## Po<sub>3</sub>Se (space group Im-3m, #229)
r2SCAN results
remark: doubtful: the k-mesh, or the interpolation on it, may be too coarse
Hill shear modulus: 8.33 GPa
Young's modulus (Voigt–Reuss–Hill average): 23.75 GPa

## Ba<sub>4</sub>GeTeBr<sub>2</sub> (space group P2/m, #10)
SevenNet-l3i5 (machine-learned potential) results
Hill shear modulus: 10.50 GPa
Young's modulus (Voigt–Reuss–Hill average): 27.34 GPa
highest zone-center phonon frequency of the computed cell: 117.3 cm⁻¹
VRH Poisson's ratio: 0.302
aggregate compressional wave velocity V<sub>P</sub>: 2.848 km s⁻¹
polycrystalline shear wave velocity: 1.516 km s⁻¹

## Ga4SeS3Te2 (space group Cm)
r2SCAN results
Hill shear modulus: 21.15 GPa
Young's modulus (Voigt–Reuss–Hill average): 51.22 GPa
enthalpy of mixing ΔH<sub>mix</sub> from the I41md end members Ga<sub>2</sub>Se<sub>2</sub>Te and Ga<sub>2</sub>S<sub>2</sub>Te: 0.852 meV/atom
VRH Poisson's ratio: 0.211
aggregate compressional wave velocity V<sub>P</sub>: 3.622 km s⁻¹
polycrystalline shear wave velocity: 2.192 km s⁻¹

## Hf<sub>3</sub>TiMo<sub>8</sub> (space group P-4m2, #115)
PET-OMat-S (machine-learned potential) results
Hill shear modulus: 59.72 GPa
Young's modulus (Voigt–Reuss–Hill average): 162.7 GPa
C<sub>11</sub>: 281.2 GPa
C<sub>12</sub>: 144.5 GPa
C<sub>13</sub>: 164.1 GPa
C<sub>33</sub>: 261.8 GPa

## Sr3Pd4Bi2Sb2 (space group P-3m1)
SevenNet-l3i5 (machine-learned potential) results
Hill shear modulus: 16.80 GPa
Young's modulus (Voigt–Reuss–Hill average): 45.75 GPa
C<sub>11</sub>: 90.74 GPa
C<sub>12</sub>: 51.05 GPa
C<sub>13</sub>: 46.10 GPa
C<sub>33</sub>: 53.91 GPa

## Ba<sub>2</sub>LaFeO<sub>6</sub> (space group Fm-3m, #225)
MACE-MPA-0 (machine-learned potential) results
remark: not the ground state
Hill shear modulus: 44.51 GPa
Young's modulus (Voigt–Reuss–Hill average): 117.0 GPa
C<sub>11</sub>: 176.5 GPa
C<sub>12</sub>: 68.83 GPa
C<sub>44</sub>: 39.18 GPa
VRH Poisson's ratio: 0.314

## CaSnSe2 (space group P4/mmm)
PET-MAD-S 1.6+D3(BJ) (machine-learned potential) results
Hill shear modulus: 30.36 GPa
Young's modulus (Voigt–Reuss–Hill average): 76.90 GPa
C<sub>11</sub>: 93.86 GPa
C<sub>12</sub>: 50.17 GPa
C<sub>13</sub>: 19.92 GPa
C<sub>33</sub>: 125.9 GPa

## CsPS<sub>3</sub> (space group Immm, #71)
WC results
Hill shear modulus: 7.01 GPa

## InGa<sub>3</sub>Al<sub>2</sub>Te<sub>6</sub> (space group Cm, #8)
SevenNet-l3i5+D3(BJ) (machine-learned potential) results
Hill shear modulus: 11.97 GPa
Young's modulus (Voigt–Reuss–Hill average): 30.93 GPa
highest zone-center phonon frequency of the computed cell: 363.8 cm⁻¹
enthalpy of mixing ΔH<sub>mix</sub> from the C2/m end members Ga<sub>2</sub>AlTe<sub>3</sub> and In<sub>2</sub>AlTe<sub>3</sub>: -3.292 meV/atom
VRH Poisson's ratio: 0.293

## Sr<sub>2</sub>Ag<sub>2</sub>Zn (space group C2/m, #12)
MACE-MPA-0 (machine-learned potential) results
Hill shear modulus: 13.66 GPa
Young's modulus (Voigt–Reuss–Hill average): 35.33 GPa
VRH Poisson's ratio: 0.294
aggregate compressional wave velocity V<sub>P</sub>: 2.934 km s⁻¹
polycrystalline shear wave velocity: 1.586 km s⁻¹
Debye characteristic temperature from elastic data: 173.7 K

## Y<sub>2</sub>TiMnGa<sub>2</sub>B (space group Cm, #8)
MACE-MPA-0 (machine-learned potential) results
Hill shear modulus: 30.95 GPa
Young's modulus (Voigt–Reuss–Hill average): 79.13 GPa
highest zone-center phonon frequency of the computed cell: 455.2 cm⁻¹
enthalpy of mixing ΔH<sub>mix</sub> from the C2/m end members Y<sub>2</sub>Mn<sub>2</sub>Ga<sub>2</sub>B and Y<sub>2</sub>Ti<sub>2</sub>Ga<sub>2</sub>B: -17.62 meV/atom
VRH Poisson's ratio: 0.278
aggregate compressional wave velocity V<sub>P</sub>: 4.298 km s⁻¹

## Fe6CoNi3 (space group P4mm)
SevenNet-l3i5 (machine-learned potential) results
Hill shear modulus: 71.01 GPa
Young's modulus (Voigt–Reuss–Hill average): 168.1 GPa
C<sub>11</sub>: 218.8 GPa
C<sub>12</sub>: 2.53 GPa
C<sub>13</sub>: 58.38 GPa
C<sub>33</sub>: 127.2 GPa